Computed values

compound, system, functional, calculated VBM–CBM gap (at the transition state) [eV]
polar Pca2₁ phase of Hf0.5Zr0.5O2 with 12.5 cat.% Y and F on 6.25% of anion sites, "zero stress, single Hf14Zr14Y4O60F4 SQS, homogeneous polarization switching via Pbcm, O ions crossing the cation planes", HSE06 on r²SCAN+rVV10 geometries, 5.57
wurtzite AlN with 16.7% Ca and 16.7% Ti on the cation sublattice, "ε = +3% (biaxial), (0001) film, Al32Ca8Ti8N48 SQS supercell, collective wurtzite-to-wurtzite inversion via the layered-hexagonal geometry", HSE06 on r²SCAN+rVV10 geometries, 1.47